(101) face of alpha-cristobalite SiO<sub>2</sub> carrying 4.9 hydroxyls per square nanometre as single silanols, C atom (in C13H17Hf; bonded to 3 H and C; one of 2 alike) of the adsorbed product of the step O-H* + Hf(MeCp)2Me(OMe) → O-Hf(MeCp)2Me* + MeOH, θ = 0.61 nm⁻² by PBEsol ΔSCF on r2SCAN+rVV10 geometries (remark: its lab check passed, but had no case like this; the product may have lower forms) => C 1s XPS binding energy referred to the vacuum level of the surface before adsorption and calibrated to a single measured peak 290.12 eV
thermal ALD of NiSi2 on Si-terminated NiSi2(111) from NiCl2, then SiH3Cl, doses: 10 Pa for 2 s then 100 Pa for 10 s, with 5 s purges by a mean-field microkinetic model on rev-vdW-DF2 (worse than guessing on published processes) (remark: this model missed its lab check; growth from the precursor alone may be false; some by-products' volatility is assumed; saturation is unsure, as dense layers rebuild the surface; rests on which adsorbates are assumed to crowd each other; the precursor would condense; the film may be impure; a dose's limit may be the assumed depth at some temperatures; near this end, growth may be false, as a reactant would probably just condense) => minimum ALD-window substrate temperature (50–400 °C scanned) 250 °C
dissociation of adsorbed CH<sub>3</sub>CCH<sub>2</sub> into CH<sub>3</sub>CCH* and H* on Al-terminated θ-CuAl<sub>2</sub>(001) by r2SCAN+rVV10//rev-vdW-DF2 (remark: the same calculation in rev-vdW-DF2 missed its lab check) => activation barrier relative to the adsorbed reactant 1.22 eV
attack by the O atom of aqueous NH<sub>2</sub>OH on WO<sub>3</sub> (modeled by the WO<sub>2</sub>(OH)-OWO<sub>2</sub>OH cluster) with rupture of the W–O bond, microsolvated by 3 additional H2O, etchant at 1 M, associative route (new group binds the metal first), not the lowest identified by PBE0-D3(BJ)/SMD//B3LYP-D4 (remark: this method missed its lab check; the metal has fewer neighbors than in many solids, so may react far more easily than its film; the metal may hold too few waters; ωB97M-V's barriers on metals are below measured ones; forms with a further bridge, which can be much lower, were left out) => Gibbs free energy of activation ΔG‡ at 25 °C for the greatest climb from the reactants or any previously reached minimum 55.4 kJ mol⁻¹
hydroxylated cubic bixbyite In<sub>2</sub>O<sub>3</sub>(111) with 3.4 bridging OH groups per nm², reaction O-H* + SiH(NMe2)3 → O-SiH(NMe2)2* + HNMe2 (first ligand exchange), surface cell area 1.78 nm² by r2SCAN+rVV10 => product-state bond length of the newly formed Si–O bond 1.57 angstrom
amorphous InGaZnO_x (In/Ga/Zn molar ratio 10/1/1), Ga atom (bonded to 4 O; 2.74 Å from the defect) at interstitial H (charge +1; as a hydroxyl; nearest metals In at 2.5 Å, In at 2.7 Å, Ga at 2.7 Å, In at 2.8 Å and In at 2.9 Å) by DFT (r2SCAN) (remark: not checked against measurements; a learned potential made the glass; includes a lasting rearrangement of the glass; without the cell's charged background, about 0.2 eV higher per unit of positive charge; with the core hole its sign may differ) => initial-state ΔBE(Ga 1s) vs. the Ga mean in the defect-free film -0.05 eV, Ga 1s BE shift (initial state only, same atom, defective minus pristine) 0.12 eV
reaction Ru(Me-amd)* + H* → Ru* + HMe-amd* on Ru(10-11), HMe-amd: N,N'-dimethylacetamidine, Me-amd: N,N'-dimethylacetamidinate by harmonic transition-state theory on optB88-vdW//rev-vdW-DF2 (remark: the same calculation in rev-vdW-DF2 missed its lab check on barriers; the saddle is only one stage's, and another may be higher; DFT didn't follow the whole path) => log10(k<sub>f</sub>/s⁻¹) at 200 °C, per site at unit coverages -4.0, log10(k<sub>f</sub>/s⁻¹) at 300 °C, per site at unit coverages -1.0, log10(k<sub>f</sub>/s⁻¹) at 400 °C, per site at unit coverages 1.1, log10 of the reverse rate constant in s⁻¹ at 300 °C, per site at unit coverages 1.0
lone Rh atom on a substrate-free pristine 1T-SnS<sub>2</sub> single layer by r2SCAN+rVV10 (remark: this method missed its lab check) => −ΔE<sub>ads</sub> at the most stable site, relative to the free atom 4.63 eV, saddle-point energy for passing through, measured from the free-atom limit -2.63 eV, most favorable site energy measured from bulk rhodium 1.15 eV, ΔE<sub>TS</sub> for passing through the sheet (ref. bulk Rh) 3.16 eV
clean Si(001)-(2×1), reaction SiH2(g) → SiH2* (addition to dangling bonds; the Si atom bridges the two sites) at neighbouring atoms of two dimers in one row (bare Si and bare Si), surface cell area 2.36 nm² by r2SCAN+rVV10 => change in activation energy on including ZPE, with the adsorbed state as the initial state -0.04 eV
pristine Co(0001), ordered monolayer of the sulfonic acid C12H26O3S (R-SO3H → RSO3* + ½ H2, R = dodecyl) by r2SCAN+rVV10 on rev-vdW-DF2 geometries (remark: this kind of calculation missed its lab check) => most stable coverage by energy per molecule (among 3.17, 3.81 and 4.76) 4.76 molecules/nm²
unsupported (-101) nanosheet comprising 8 cationic layers of m-Hf<sub>0.5</sub>Zr<sub>0.5</sub>O<sub>2</sub> (P21/c), alternating Hf and Zr planes, 1 O per surface per 35 Å² cell replaced by 2 Cl each by r2SCAN+rVV10 (remark: not checked against measurements) => effective co-ordination number of cation layer 1, counting inwards from each face and averaging the two 5.8, effective co-ordination number of cation layer 2, counting inwards from each face and averaging the two 6.7, effective co-ordination number of cation layer 3, counting inwards from each face and averaging the two 6.7, effective co-ordination number of cation layer 4, counting inwards from each face and averaging the two 6.8
one nitrogen atom introduced into the amorphous Ti<sub>37</sub>Al<sub>27</sub>C<sub>36</sub> structure, ensemble average over cells, tunneling effects ignored by r2SCAN + harmonic transition-state theory (remark: not checked against measurements; the glass itself settled at a site, which makes this unsure; for H in metallic glasses such barriers are mostly above the measured ones; a learned potential made the glass; may be off by several orders of magnitude) => common logarithm of the diffusion coefficient D (m² s⁻¹) at 25 °C -35.4, common logarithm of the diffusion coefficient D (m² s⁻¹) at 100 °C -29.6, common logarithm of the diffusion coefficient D (m² s⁻¹) at 400 °C -19.4
zinc blende GaN co-doped with 4.17% Ca and 4.17% Hf on the cation sites, no applied stress, one SQS realization with cell contents Ga<sub>44</sub>Ca<sub>2</sub>Hf<sub>2</sub>N<sub>48</sub> by DFT (r2SCAN) (remark: not checked against measurements) => a 4.548 angstrom
amorphous Si3N4 with 4.3 NH2 and 4.3 NH per nm², bis(2,4-dimethylpentadienyl)ruthenium adsorbed on a full inhibitor layer of acetic acid (bound by AcOH + NH2* → C2H3O2* + NH3; 4.3 per nm²), 1.16 nm² cell by transition-state theory on ωB97M-V//r2SCAN+rVV10 (remark: not checked against measurements; one patch of a glass that a learned potential made; the slab has a lower form; with estimated vibrations) => Arrhenius activation energy E<sub>a</sub>,des for desorption of the intact molecule, T = 250 °C 0.84 eV, log10[k<sub>des</sub>,mol (s⁻¹)] at 150 °C 8.9, log10[k<sub>des</sub>,mol (s⁻¹)] at 250 °C 10.9, log10[k<sub>des</sub>,mol (s⁻¹)] at 350 °C 12.1
bare W(110) surface, reaction HfCp(NMe2)3 → C11H22HfN3* + H* (by C-H scission; HfCp(NMe2)3 = (cyclopentadienyl)tris(dimethylamido)hafnium) at a full inhibitor layer of iodoethane (bound by EtI → C2H4* + I* + ½ H2; 2.7 per nm²), 1.48 nm² surface unit cell by r2SCAN+rVV10 (remark: not checked against measurements; an unconfirmed saddle; the inhibitors move aside, over an unknown barrier) => ΔE<sub>TS</sub> (vs. separated reactants) 0.08 eV, ΔE‡ (from the adsorbed state) 0.85 eV, ΔE<sub>TS</sub> = E<sub>TS</sub>(with inhibitor) − E<sub>TS</sub>(without inhibitor), best site on each surface 3.29 eV
pristine Ir(111), C atom (bonded to 3 H and Ga; C-Ga 1.95 Å; one of 2 alike) of intact adsorbed GaMe3, θ = 0.98 nm⁻² by r2SCAN+rVV10 (remark: at best metastable, as a reacted form is lower) => shortest C–H bond length 1.09 angstrom, length of the longest carbon–hydrogen bond 1.10 angstrom, height relative to the topmost heavy atom of the surface before adsorption 3.7 angstrom
sapphire (Al<sub>2</sub>O<sub>3</sub>), Ru-on-Al substitution (Ru<sub>Al</sub>) by r2SCAN with HSE06 band edges (remark: such peaks were too low in GaN) => peak photon energy emitted if hole capture by the -1 charge state is radiative 3.38 eV
amorphous In-Ga-Zn oxide (In:Ga:Zn = 2:1:2), O atom (bonded to 2 Ga and 1 Zn at 1.81 to 1.93 Å), defect-free, quenched sample 3 by HSE06 on r2SCAN geometries (remark: such values missed their lab check; a learned potential made the glass) => ¹⁷O C_Q 4.57 MHz
post-reaction complex of the abstraction Nb(CH<sub>3</sub>)<sub>3</sub>Cl<sub>2</sub> + H → Nb(CH<sub>3</sub>)<sub>3</sub>Cl + HCl in the gas phase, doublet spin state by PW6B95-D3(BJ)//ωB97X-D3(BJ) (remark: not checked against measurements) => enthalpy relative to the separated reactants at 298 K -51.5 kJ mol⁻¹
B-Ta2O5 (C2/c), Nb on Ta's site by hybrid DFT (HSE06) (remark: less sure for a partly filled d or f shell; the host's gap is unsure) => acceptor level (0/-) above E<sub>v</sub> 4.34 eV, acceptor level (0/-) below E<sub>c</sub> 0.42 eV
amorphous InGaZnO_x (In/Ga/Zn molar ratio 4/2/3), Zn atom (neighbours O at 1.87, 1.93 and 1.96 Å; nearest metal Zn at 2.85 Å; 2.19 Å from the defect) at an O vacancy (charge +1; the missing O was bonded to 1 In, 1 Ga and 2 Zn; nearest metals Ga at 1.9 Å, Zn at 2.2 Å, Zn at 2.2 Å, In at 2.9 Å and Ga at 3.2 Å) by DFT (r2SCAN) (remark: a learned potential made the glass; this form is never the stable one in HSE06) => local s spin magnetization inside the PAW sphere 0.003 electrons, atomic p spin population (PAW sphere) 0.015 electrons, d component of the site-projected spin magnetisation (PAW sphere) 0.016 electrons
the aqueous equilibrium [In(H2O)6]³⁺ + C2H8N2 ⇌ [In(C2H8N2)(H2O)4]³⁺ + 2 H2O, ligand, in any protonation state: ethylenediamine by ωB97M-V/SMD//B3LYP-D4 with 12 explicit outer waters (remark: this method missed its lab check; the method's mean absolute error on like measurements is 1.8 log units; a structure keeps a stray imaginary mode) => log stability constant (log₁₀ K) at 25 °C 12.8, ΔG°_rxn(25 °C) -73.0 kJ mol⁻¹
B4 ZnO, Ge-on-Zn substitution (Ge<sub>Zn</sub>), defects of charge +2 at 1×10²⁰ cm⁻³, no scattering by free electrons or holes, mean over crystal directions by HSE06 (partly with r2SCAN force constants) + T-matrix and Boltzmann transport (remark: the same calculation in r2SCAN missed its lab check on dopants that give free carriers; the defect's scattering is probably a little low) => κ<sub>lat</sub> at room temperature with boundary scattering (L = 20 nm) 9.22 W/m·K, κ<sub>lat</sub> at room temperature with boundary scattering (L = 100 nm) 17.5 W/m·K, κ<sub>lat</sub> at room temperature with boundary scattering (L = 1000 nm) 29.6 W/m·K
amorphous HfO2 with 6.7 OH per nm², reaction Hthd → thd* + H* (by O-H scission; Hthd = 2,2,6,6-tetramethyl-3,5-heptanedione (enol)), 2.39 nm² cell by r2SCAN+rVV10 (remark: an unconfirmed saddle; one patch of a glass that a learned potential made; other bonds change too) => q<sub>B</sub>(reacting Hf, TS) from Bader charge analysis 2.76 e, q<sub>B</sub>(reacting H, TS) from Bader charge analysis 0.66 e